First-principles data

the gas-phase dissociation InH3(NHMe2)⁺ (in loosely held pieces) → InH2(NHMe2) + H⁺ / ωB97M-V//ωB97X-D3(BJ) (remark: not checked against measurements) / D(0 K) 9.15 eV
SiO2/Si(110), Si atom (bonded to 3 Si at 2.35 to 2.42 Å; 2.1 Å from the defect's centre; 4.9 Å into the Si from the interface) at a Si vacancy (charge -2; 4.8 Å into the Si from the interface) in a stack / r2SCAN ΔSCF on HSE06 geometries (remark: atoms' shifts narrowly missed their lab check; one small model of the interface; the frozen core made Si's shifts 12% too large in test molecules) / Si 2p CLS vs. the same atom with the defect absent -1.09 eV
SiHI3 adsorbed on Si-terminated NiSi2(111) / rev-vdW-DF2 (remark: this method missed its lab check) / E_ad (negative = bound) -0.69 eV / E_form (ref. HI(g), SiH4(g), H2(g)) -2.71 eV
amorphous Al2O3 surface with an OH density of 7.2 nm⁻², reaction O-H* + Ru(dmbd)(CO)3 → O-Ru(CO)3(dmbd·H)* (Ru(dmbd)(CO)3 = tricarbonyl(2,3-dimethylbutadiene)ruthenium), cell footprint 1.11 nm² / r2SCAN+rVV10 (remark: one patch of a glass that a learned potential made; the slab has a lower form) / H-C distance of the bond formed in the reaction, in the product geometry 1.08 Å / Ru-O distance of the bond formed in the reaction, in the product geometry 2.05 Å
substitutional N at the O site in amorphous InGaZnO4, charge +1, as N bonded to an O, with O bonded to In at 2.11 Å, In at 2.15 Å, and N bonded to Ga at 1.93 Å, Ga at 1.97 Å, In at 2.22 Å / r2SCAN (remark: a learned potential made the glass) / length of the O–N bond 1.527 Å / harmonic frequency of the defect's highest localized mode with the host clamped 776 cm⁻¹ / Bader charge q_Bader of that O -0.89 e / Bader charge q_Bader of that N -0.92 e
gas-phase ion-pair formation e⁻ + InEt3 → InEt2⁺ + C2H5⁻ + e⁻ / PBE0-D3(BJ)//ωB97X-D3(BJ) (remark: not checked against measurements) / thermochemical reaction threshold ΔE(0 K) 8.34 eV
a-Si2N2O with mixed termination (1.7 NH2 + 3.4 OH + 3.4 NH per nm²), HfCl4 adsorbed on a full inhibitor layer of (dimethylamino)trimethylsilane (bound by SiMe3(NMe2) + H* → SiC3H9* + C2H7N; 2.5 per nm²), less one molecule per cell,, 1.18 nm² supercell, gas pressure 10 Pa / transition-state theory on optB88-vdW//r2SCAN+rVV10 (remark: not checked against measurements; one patch of a glass that a learned potential made; the slab has a lower form; with estimated vibrations) / log10 of the fractional coverage of physisorbed or chemisorbed intact molecules in equilibrium with the gas at 250 °C, not counting reactions -4.2
gaseous pyrrolidine, N atom (bonded to H and 2 C), molecule in vacuo / PBEsol ΔSCF on r2SCAN+rVV10 geometries / N 1s core-electron binding energy (CEBE) relative to vacuum after calibration to a single measured line 404.65 eV / N 1s BE shift from N with 3 bonded H neighbors in NH3 vapor -0.87 eV
a (001) superlattice of rutile TiO2 and HfO2, 7 and 1 cation planes in turn, stress-free, space group Pmna, the ideal rutile cell's axes a ≤ b / r2SCAN+rVV10 (remark: not checked against measurements) / length of lattice vector a 4.619 Å / b lattice parameter 4.619 Å / c 2.988 Å / V/f.u. 31.87 Å^3 / greatest deviation of any interaxial angle from 90° 0.5 °
substitutional N at the O site in a-InGaZnO with In:Ga:Zn = 10:1:1, averaged over sites / DD-PBE0 (remark: a learned potential made the glass; not checked against measurements, and a related check on crystals missed; a single hole may be bound too weakly) / charge-state transition level (1+/0) under the CBM 0.72 eV / charge-state transition level (0/1−) under the CBM 0.68 eV / charge-state transition level (1+/0) referenced to the VBM 2.03 eV / charge-state transition level (0/1−) referenced to the VBM 2.06 eV
SiF4* → SiF3* + F* on Mo(110) already carrying 14.3 × 10¹⁴ Si adatoms/cm², 1.12 nm² of surface per periodic cell / optB88-vdW//rev-vdW-DF2 (remark: the same calculation in rev-vdW-DF2 missed its lab check on clean surfaces' barriers) / reaction barrier measured from the adsorbed reactant 0.90 eV / reverse activation barrier from the separately adsorbed products 1.07 eV / apparent activation barrier, referenced to the gas-phase reactant 0.61 eV
the reaction Ru(CH2CHCHCH2)(PhEt)* → Ru(PhEt)* + CH2CHCHCH2* on Ru(0001) precovered with 10.1 H per nm², 1.59 nm² cell, PhEt: ethylbenzene / harmonic transition-state theory on RPBE//rev-vdW-DF2 (remark: the barrier may be far too high, as the path may not begin at the reactant's lowest pose; the search may have missed a lower arrangement of the layer; the saddle is mainly another motion than the bond's breaking; may be too fast, as any rise to the separated fragments isn't counted) / log10 k_f(200 °C) in s⁻¹ -2.7 / log10 k_f(300 °C) in s⁻¹ 0.3 / log10 k_f(400 °C) in s⁻¹ 2.4 / log10(reaction probability per collision from the gas) at 300 °C, site blocking by the layer ignored -18.3
the gas-phase dissociative ionization e⁻ + TaHCl4 → TaCl4⁺ + H + 2 e⁻ / CCSD(T)//ωB97X-D3(BJ) (remark: not checked against measurements) / thermochemical reaction threshold ΔE(0 K) 9.62 eV
one Cl atom replacing one O atom in amorphous In-Zn oxide (In:Zn atomic ratio 1:1), O site coordinated by two Zn (1.96, 2.22 Å) and two In (2.09, 2.14 Å) in the pristine host / HSE06 (remark: a learned potential made the glass; not checked against measurements; one site in one model) / ΔE for filling V_O with ½Cl2 (q = 0 → +1, E_F = E_CBM, negative if favorable) -2.32 eV / ΔE for filling V_O with ½Cl2 (q = +2 → +1, E_F = E_CBM, negative if favorable) -1.55 eV
zinc-blende boron phosphide (space group F-43m), Li in an interstitial position, in the q = +1 charge state / r2SCAN / Li self-force constant (same in all directions) 10.2 eV/Å²
isolated neutral Cl–Zr atom pair, lowest-energy electronic solution found, vs. two non-interacting atoms / scalar-relativistic PBE0 (remark: not checked against measurements) / interaction energy at a separation of 0.25 Å 7467.6 eV / interaction energy at a separation of 0.3 Å 4892.6 eV / interaction energy at a separation of 0.35 Å 3402.6 eV / interaction energy at a separation of 0.4 Å 2437.7 eV / interaction energy at a separation of 0.45 Å 1735.4 eV / interaction energy at a separation of 0.5 Å 1263.8 eV
amorphous In-Ga-Zn oxide (In:Ga:Zn = 1:2:1), O atom (bonded to 1 In and 2 Ga; 3.94 Å from the defect) at an O vacancy holding two H (charge 0; as two H on metals; the missing O was bonded to 1 In, 2 Ga and 1 Zn; nearest metals Zn at 1.9 Å, Ga at 2.0 Å, In at 2.2 Å, Ga at 3.0 Å and Ga at 3.2 Å) / r2SCAN (remark: not checked against measurements; a learned potential made the glass; includes a lasting rearrangement of the glass; with the core hole its sign may differ) / initial-state O 1s core-level binding energy shift relative to the O average in the defect-free film -0.01 eV / O 1s binding energy shift in the initial-state approximation, relative to the same atom without the defect 0.01 eV
elementary reaction SiH2I2* → SiH2I* + I* on Si-terminated MoSi2(112) (tetragonal phase) at a preadsorbed Si coverage of 16.9 nm⁻², 1.24 nm² of surface per periodic cell / rev-vdW-DF2 (remark: the layer has a lower arrangement that the search missed; the surface itself rearranges; counts from the reactant's rearranged layer) / Si-I separation at the saddle point for the dissociating bond 2.56 Å / absolute value of the transition-state imaginary frequency, frozen slab 70 cm⁻¹ / net Bader charge of the adsorbate at the transition state -0.15 e / ΔZPE‡ (forward) -0.02 eV
C2H4 adsorbed on unsupported graphene, molecular adsorption, coverage 0.77 nm⁻² / r2SCAN+rVV10 / energy of adsorption, negative when adsorption is favorable -0.20 eV
clean Si(100)-p(2×2) with buckled dimers, Si atom (in C2H6ClSi; bonded to 2 C and Cl, and to Si of the surface) of reacted SiMe2Cl2 (split into C2H6ClSi (on Si) and Cl (on Si)), adsorbed at an areal density of 0.85/nm² / r2SCAN+rVV10 (remark: other products may be lower) / r(Si-C) 1.86 Å / r(Si-Cl) 2.10 Å / Si–Si(surface) bond distance 2.34 Å / perpendicular height above the outermost heavy atom of the adsorbate-free substrate 1.9 Å
amorphous indium gallium zinc oxide with an atomic ratio of In:Ga:Zn = 4:2:3, hydroxyl's O at interstitial H (charge +1) / r2SCAN with half a core hole (remark: such values missed their lab check; a learned potential made the glass; some sites aren't minima in HSE06; some sites include a lasting rearrangement of the glass) / onset energy E_onset of the O K absorption edge at 0.25 Mb (average of 16 site values, 1 eV broadening, calibrated against the measured ZnO peak) 533.40 eV / lowest site-resolved O K-edge NEXAFS onset (16 sites, threshold of 0.25 Mb, spectra broadened by 1 eV and calibrated to the experimental peak of ZnO) 532.40 eV / highest site-resolved O K-edge NEXAFS onset (16 sites, threshold of 0.25 Mb, spectra broadened by 1 eV and calibrated to the experimental peak of ZnO) 534.09 eV / O K-edge NEXAFS onset scatter (1σ, N = 16 sites) 0.42 eV / mean E_onset at the O K edge (3 sites bonded to 2 In + 1 Zn, threshold 0.25 Mb, broadening 1 eV, calibrated to expt. ZnO peak) 533.09 eV / mean E_onset at the O K edge (6 sites bonded to 1 In + 2 Zn, threshold 0.25 Mb, broadening 1 eV, calibrated to expt. ZnO peak) 533.50 eV
ionizing collision of an electron with a free SbF2Cl molecule producing SbFCl + F⁺ + 2e / CCSD(T)//ωB97X-D3(BJ) (remark: not checked against measurements) / thermochemical reaction threshold ΔE(0 K) 22.20 eV
gaseous SiF2ClI, name: chlorodifluoroiodosilane / ωB97X-D3(BJ) / zero-point energy 0.250 eV / harmonic frequency of the softest vibrational mode 131 cm⁻¹ / harmonic wavenumber of the highest-frequency mode 979 cm⁻¹
F2 adsorbed on H-terminated 4H-SiC(0001), with one H on each top Si atom, coverage 1.02 per nm², reacted: split into F (on Si) and HF (with H from the surface, unbound), 1 F-F bond opened / RPBE-D3//r2SCAN+rVV10 (remark: not checked against measurements; other products may be lower) / adsorption energy of the reacted state relative to the gas-phase molecule (negative if exothermic) -6.77 eV
near-interface Si dangling bond with three Si back-bonds at HfO2/Si(001), 0.7 Å into the Si from interface 2, the lower (001) face of Si against HfO2, Fermi level at the VBM of Si, against H2 molecules / r2SCAN (remark: one site in one model; not checked against measurements) / E^f (q = +1), H-passivated site as reference 1.52 eV / E^f (q = 0), H-passivated site as reference 1.11 eV / E^f (q = -1), H-passivated site as reference 0.96 eV
interstitial H near the interface of amorphous SiO2 on amorphous InGaZnO4 (model 2), 0.4 Å into the amorphous SiO2 from interface 2, bonded to 1 O at charge +1, bonded to 1 Zn at charge -1 / HSE06 (remark: one site in one model; one charge is only metastable; the H stays a proton, with its electrons on the stack's own atoms; its depth differs with its charge; this method missed its lab check; includes rebonding) / E − E_V of amorphous InGaZnO4 for the vertical 0 → +1 transition 1.79 eV / lattice relaxation energy following the vertical 0 → +1 transition 2.91 eV / total mass-weighted displacement, +1/0 16.7 amu^½ Å
monoclinic zirconium dioxide, Cu atom occupying a Zr lattice site, charge 0, spin 1/2, about C1 symmetry, nucleus: Zr with 7 O at 2.04 to 2.27 Å, 4.74 Å from the atom with the most spin / DD-PBE0 on HSE06 geometries / spin-up minus spin-down electron count in the atom's Voronoi cell 0.001 electrons
gas-phase reaction Ti(nPr)Cl3 → TiCl3 + nPr / a collision-limit estimate on ωB97M-V//PBE0-D3(BJ) (remark: not checked against measurements; unsure, as CCSD(T) disagrees) / log10 of the upper-bound first-order rate constant (s⁻¹) in the high-pressure limit at 200 °C -2.2 / log10 of the upper-bound first-order rate constant (s⁻¹) in the high-pressure limit at 300 °C 1.6 / log10 of the upper-bound first-order rate constant (s⁻¹) in the high-pressure limit at 400 °C 4.3
the gas-phase dissociative electron attachment e⁻ + RuBr2(CO) → RuBr(CO) + Br⁻ / PBE0-D3(BJ)//ωB97X-D3(BJ) (remark: not checked against measurements; a ground state's spin is unsure) / thermochemical reaction threshold ΔE(0 K) -0.29 eV
zinc-blende InP (space group F-43m), I on P's site / r2SCAN+rVV10 / shortest I–In bond length, q = +2 2.97 Å / I off-site displacement, q = +2 0.03 Å
gaseous Sr(OH)2, name: dihydroxostrontium / ωB97M-V//ωB97X-D3(BJ) / energy of the optimised cation relative to the vertically ionised molecule -0.99 eV / energy of the optimised anion relative to the vertically formed anion -0.07 eV
a 3-atom Ru cluster on β-Si3N4(10-10) with 4.5 NH2 and 4.5 NH per nm², lowest heaped or upright form / r2SCAN+rVV10 / shortest Ru-Ru distance in the cluster 2.27 Å / shortest distance to a surface N atom 2.23 Å / cluster net charge from Bader analysis -0.07 e / net Hirshfeld spin moment of the cluster 5.8 μB / E_adh (vs. isolated cluster at its as-adsorbed geometry, positive if bound) 2.83 eV